Computed values

O vacancy with 2 of its neighboring O swapped for 2 N, near the a-HfO2/a-In3GaZn2O8 interface, in the amorphous In3GaZn2O8, 0.5 Å away from interface 1 by DFT-r2SCAN (remark: one site in one model; one charge is only metastable; the glass itself may hold the carrier; a nearby site is lower; a lower state of another sort isn't counted; the defect moves or rebonds away from this site; includes a wider rearrangement of the stack; the same calculation in HSE06 missed its lab check) -> (+3/+2) charge transition level above the VBM of amorphous In3GaZn2O8 1.56 eV